Q: What does DFT (PBEsol) give for molybdenum-site niobium (site 2 of 2) in trigonal MoN<sub>2</sub>Ta (space group P3m1, no. 156) (1 in 8)?
A: The DOS near E<sub>F</sub> (about ±0.4 eV) is 0.304 states/eV per atom.

Q: What does optB88-vdW give for cubic CSi<sub>7</sub> (space group P-43m, no. 215)?
A: The DOS near E<sub>F</sub> (about ±0.4 eV) is 0.050 states/eV per atom.

Task: estimate the DFT (PBE) result for orthorhombic NbSn<sub>2</sub> (space group Fddd, no. 70).
Answer: DOS near E<sub>F</sub> (about ±0.4 eV) 0.548 states/eV per atom

Q: What does DFT (PBEsol) give for monoclinic NbSi<sub>8</sub>TaTi<sub>2</sub> (space group Cm, no. 8)?
A: The DOS near E<sub>F</sub> (about ±0.4 eV) is 0.398 states/eV per atom.

Task: estimate the LAK result for Ni4Al3Sn (space group Im-3m).
Answer: DOS near E<sub>F</sub> (about ±0.4 eV) 0.380 states/eV per atom

Q: What does revPBE give for tetragonal O<sub>6</sub>Pb<sub>2</sub>TaTi (space group P4/mmm, no. 123)?
A: The DOS near E<sub>F</sub> (about ±0.4 eV) is 0.283 states/eV per atom.

Task: estimate the DFT (PBEsol) result for hexagonal AlC<sub>2</sub>Ti<sub>3</sub> (space group P6<sub>3</sub>/mmc, no. 194).
Answer: DOS near E<sub>F</sub> (about ±0.4 eV) 0.328 states/eV per atom

Q: What does DFT (PBEsol) give for tetragonal C<sub>2</sub>NbTa (space group P4/mmm, no. 123)?
A: The DOS near E<sub>F</sub> (about ±0.4 eV) is 0.330 states/eV per atom and the E<sub>mix</sub> (ref. TaC and NbC, both Fm-3m) is -3.398 meV per atom.